{"formula": "thermal Ir ALD on Ir(111) with (EtCp)Ir(COD) as the precursor and H₂ as the co-reactant", "case": "doses: 10 Pa for 2 s then 100 Pa for 10 s, with 5 s purges, cod: 1,5-cyclooctadiene", "xc": "a mean-field microkinetic model on optB88-vdW//rev-vdW-DF2 (worse than guessing on published processes)", "remark": "this model missed its lab check; the model has no sink for the precursor's carbon, so any that stays limits growth; no growth of Ir; that may be false, as this functional puts deposition too far uphill; not yet steady", "net GPC (Ir, 100 °C) [atoms/nm²]": 0.0076}